Simulation summary

Formula & Symmetry & System & Theory & Mean density of states in a window of roughly ±0.2 eV centred on E_F [states/eV per atom] \\
\hline
Ag & C2/m & (100) surface, 8.8 Å film & GGA-PBE & 0.332 \\